DFT results

Formula	Symmetry	Theory	Result
InGaSe2	P-3m1	LDA	me* 0.07 m_e
Ge2STe	P4/mmm	PBEsol	volume per atom 23 A^3/atom